DFT results

## Ti2VO4 (space group P-1, No. 2)
r2SCAN+U results
ΔE_f: -2.73 eV per atom

## BaP3 (space group P21/c, No. 14)
r2SCAN+rVV10 results
ΔE_f: -0.84 eV per atom

## CsMnAs (space group P4/nmm, No. 129)
r2SCAN+rVV10 results
ΔE_f: -0.68 eV per atom

## Sm2SnI2 (space group R-3m, No. 166)
r2SCAN+rVV10 results
ΔE_f: -1.35 eV per atom

## ZrFeCo (space group Imma)
r2SCAN results
ΔE_f: -0.21 eV per atom

## defect chalcopyrite ZnGa2Te4 (space group I-4)
r2SCAN results
ΔE_f: -0.47 eV per atom

## La6Sn3O2 (space group Cmmm)
r2SCAN+rVV10 results
ΔE_f: -1.59 eV per atom

## Ag4SnTe5 (space group I-4, No. 82)
r2SCAN+rVV10 results
ΔE_f: -0.05 eV per atom